- Si₄₄O₆₆ model of amorphous SiOₓ with x = 1.5, reaction Si-Si + H2 → Si-H + H-Si of one molecule with one Si-Si bond, at one 2.36 Å Si–Si bond selected for a low-lying TS, attacked centre linked to 2 O and 2 Si, leaving centre to 2 O and 2 Si with its back bonds at 97°, 115° and 117° to that bond: transition-state theory on r2SCAN+rVV10 (remark: not checked against measurements; the glass is a bond-switching model; other bonds change too; the highest of 2 saddles; no tunnelling or back reaction) log10 of the frequency factor in s⁻¹ at 900 °C, zero-point term included 12.5
- amorphous SiOCN with 11% H (modelled as Si40O40N18C10H14), reaction Si-N + H2S → Si-SH + H-N of one molecule with one Si-N bond, at one 1.74 Å bond picked as typical, with the attacked Si bonded to 3 O and 1 N, and the leaving N to 1 H and 2 Si at angles of 107° and 139° to the bond: transition-state theory on r2SCAN+rVV10 (remark: not checked against measurements; the glass is a bond-switching model; the attacked bond doesn't fully break; no tunnelling or back reaction) log10 of the frequency factor in s⁻¹ at 25 °C, zero-point term included 12.2, base-10 logarithm of the unimolecular rate constant in s⁻¹ for reaction of the pre-reactive complex at 400 °C -8.0, log10(r/s⁻¹) for the per-bond rate r at 400 °C and an equilibrium gas pressure of 1 bar -12.2, log10 of the frequency factor in s⁻¹ at 400 °C, zero-point term included 11.6, base-10 logarithm of the unimolecular rate constant in s⁻¹ for reaction of the pre-reactive complex at 900 °C 0.2, log10(r/s⁻¹) for the per-bond rate r at 900 °C and an equilibrium gas pressure of 1 bar -4.9